Calculated properties

[DFT-PBEsol] ferroelectric LiO₃Ta (space group R3c), +1.2% biaxial strain parallel to (11-20): lattice strain Δd/d_0 of the (11-20) planes = -0.700 %
[DFT-PBEsol] GaAlO3 (space group R3m), +1.6% biaxial strain in the (11-20) plane: lattice strain Δd/d_0 of the (11-20) planes = -1.295 %
[DFT-PBE] MoN₂W (space group P3m1), -0.75% biaxial strain parallel to (11-20): lattice strain Δd/d_0 of the (11-20) planes = 0.942 %
[DFT (LDA)] CaO₂Zn (space group P3m1), -4.5% biaxial strain parallel to (11-20): lattice strain Δd/d_0 of the (11-20) planes = 6.751 %
[DFT-PBEsol] w-InN, -1.2% biaxial strain parallel to (11-20): lattice strain Δd/d_0 of the (11-20) planes = 1.141 %
[DFT (LDA)] 21R-CSi (space group R3m), +0.5% biaxial strain parallel to (11-20): lattice strain Δd/d_0 of the (11-20) planes = -0.169 %
[DFT-PBE] wurtzite GaN (space group P6₃mc), +1.5% biaxial strain parallel to (11-20): lattice strain Δd/d_0 of the (11-20) planes = -0.846 %
[DFT-PBE] HfZr5N6 (space group P-6m2), +2.4% biaxial strain in the (11-20) plane: lattice strain Δd/d_0 of the (11-20) planes = -1.185 %
[DFT-PBEsol] Al2NP (space group R3m), -1% biaxial strain in the (11-20) plane: lattice strain Δd/d_0 of the (11-20) planes = 0.829 %
[DFT-PBEsol] AlGa₂N₃ (space group P3m1), +2% biaxial strain parallel to (11-20): lattice strain Δd/d_0 of the (11-20) planes = -1.134 %
[DFT-PBEsol] rhombohedral perovskite CsGeI₃, -0.5% biaxial strain parallel to (11-20): lattice strain Δd/d_0 of the (11-20) planes = 0.345 %
[DFT-PBE] C₃GeSi₃Sn (space group P3m1), +1.2% biaxial strain parallel to (11-20): lattice strain Δd/d_0 of the (11-20) planes = -0.635 %
[rev-vdW-DF2] Mn2AsP2 (space group P63/mmc), +0.75% biaxial strain in the (11-20) plane: lattice strain Δd/d_0 of the (11-20) planes = -0.562 %
[DFT-PBEsol] CoMoRe₆ (space group P-6m2), +2% biaxial strain parallel to (11-20): lattice strain Δd/d_0 of the (11-20) planes = -1.667 %
[DFT-PBE] C₂NbSi (space group P3m1), +2.4% biaxial strain parallel to (11-20): lattice strain Δd/d_0 of the (11-20) planes = -1.372 %
[DFT-PBE] HfMoN2 (space group P-6m2), -1.2% biaxial strain in the (11-20) plane: lattice strain Δd/d_0 of the (11-20) planes = 0.898 %
[DFT-PBEsol] Cd3SSeTe (space group P3m1), -1% biaxial strain in the (11-20) plane: lattice strain Δd/d_0 of the (11-20) planes = 1.064 %
[DFT-PBEsol] BaO₆Sb₂ (space group P-31m), -2.4% biaxial strain parallel to (11-20): lattice strain Δd/d_0 of the (11-20) planes = 1.943 %
[DFT-PBEsol] C₂GeSi (space group R3m), +0.5% biaxial strain parallel to (11-20): lattice strain Δd/d_0 of the (11-20) planes = -0.160 %
[DFT-PBE] Hf₂S (space group P6₃/mmc), -0.75% biaxial strain parallel to (11-20): lattice strain Δd/d_0 of the (11-20) planes = 0.695 %
[DFT-PBEsol] Hf2Si3C5 (space group P3m1), +2% biaxial strain in the (11-20) plane: lattice strain Δd/d_0 of the (11-20) planes = -1.098 %
[DFT-r2SCAN] HgS₂Zn (space group P3m1), +2% biaxial strain parallel to (11-20): lattice strain Δd/d_0 of the (11-20) planes = -2.021 %
[DFT-r2SCAN] Ag₂Au₃Pd₄Sn₃ (space group P-3m1), -1.2% biaxial strain parallel to (11-20): lattice strain Δd/d_0 of the (11-20) planes = 1.458 %
[DFT-PBEsol] Ga2Al3As3Sb2 (space group R3m), +1% biaxial strain in the (11-20) plane: lattice strain Δd/d_0 of the (11-20) planes = -0.675 %
[DFT-PBE] CuRb₅Se₃ (space group P-62m), +2% biaxial strain parallel to (11-20): lattice strain Δd/d_0 of the (11-20) planes = -1.633 %
[DFT-PBE] B₂InP₃ (space group R3), +2% biaxial strain parallel to (11-20): lattice strain Δd/d_0 of the (11-20) planes = -1.032 %